Within r2SCAN, semi-Heusler MnCuSb is found to have a frequency of the highest phonon mode of 207 cm-1, a centroid of the phonon DOS of 138 cm-1, a Debye temp. (from avg. phonon frequency) of 265 K, a largest frequency gap in the phonon band structure of 0 cm-1, a ZPVE of 25.7 meV atom⁻¹ and a specific isochoric heat capacity cv at T = 298 K of 0.299 J/(g K). Within r2SCAN, CaMo2O7 [No. 4] is found to have an electron Fröhlich coupling constant of 10.4, a valence-band Fröhlich constant of 21.2 and an average ħω_LO of 49 meV. calcium ferrite-type CaAl2O4 [No. 62] was studied in r2SCAN, where its frequency ω of the strongest infrared-active mode equals 446 cm-1, its absolute infrared intensity of the most intense band equals 1102 km/mol, its total infrared intensity equals 5509 km/mol and its highest polar longitudinal optical phonon frequency equals 812 cm-1. Within r2SCAN+rVV10 and r2SCAN, ZnGaAlTe2Se2 [P1] is found to have a frequency ω of the strongest infrared-active mode of 324 cm-1, an absolute infrared intensity of the most intense band of 315 km/mol, a total infrared intensity of 1626 km/mol and a highest polar longitudinal optical phonon frequency of 371 cm-1. Within r2SCAN + spin-orbit coupling, CuHg2AlTe4 [No. 31] (remark: The undoped crystal's own electrons and holes change the coefficient by 10 μV/K or more up to 10¹⁸ per cm³ at 600 K and up to 10¹⁹ at 900 K, and the second set's often at heavier doping and lower temperature too. Those values, of which some even have their sign reversed, hang on the gap, and on giving electrons and holes the same relaxation time. r2SCAN usually makes a gap too narrow. HSE06 gives these bands a gap of 0.80 eV) is found to have a 300 K thermoelectric power (TEP) without doping of -478 μV K⁻¹, a 600 K thermoelectric power (TEP) without doping of -261 μV K⁻¹ and a 900 K thermoelectric power (TEP) without doping of -191 μV K⁻¹. Na2CoSi4O10 [P-1] was studied in r2SCAN+U and HSE06, where its frequency ω of the strongest infrared-active mode equals 955 cm-1, its absolute infrared intensity of the most intense band equals 1581 km/mol, its total infrared intensity equals 10762 km/mol and its highest polar longitudinal optical phonon frequency equals 1186 cm-1. BaIr2In9 [P6/mmm] was studied in r2SCAN, where its Tc (μ* = 0.10) equals 0.00 K and its Tc (μ* = 0.16) equals 0.00 K. Experiment gives SiC (cubic, F-43m) a zone-centre LO phonon of 975 cm⁻¹ (CVD material with residual strain, Raman spectroscopy). 24R-SiC was studied in r2SCAN, where its highest polar longitudinal optical phonon frequency equals 978 cm-1. N-type conduction in carlfriesite (CaTe3O8) was studied in HSE06 + spin-orbit coupling, where its 900 K Seebeck coefficient when doped to 1e+18 carriers per cubic centimeter equals -686 μV K⁻¹, its 900 K Seebeck coefficient when doped to 1e+19 carriers per cubic centimeter equals -488 μV K⁻¹, its 900 K Seebeck coefficient when doped to 1e+20 carriers per cubic centimeter equals -300 μV K⁻¹ and its 900 K Seebeck coefficient when doped to 1e+21 carriers per cubic centimeter equals -133 μV K⁻¹. Within HSE06, Cu2Ge3O8 [C2/m] is found to have an optical permittivity ε_opt of 3.88, an index of refraction of 1.97, a birefringence δ of 0.142, a R (below Eg) of 0.107 and an electronic polarizability αe of 15.7 Å³ per formula unit. Cu2GaCrO4 [No. 164] was studied in r2SCAN+U, where its E_hull equals 0.0 meV atom⁻¹ and its crystallographic density Dx equals 5.96 g/cc. Ca3Sc2Si3O12 [No. 230] was studied in r2SCAN, where its optical permittivity ε_opt equals 3.33, its ε_ion equals 7.47, its index of refraction equals 1.82, its birefringence δ equals 0.000, its R (below Eg) equals 0.085 and its electronic polarizability αe equals 23.9 Å³ per formula unit.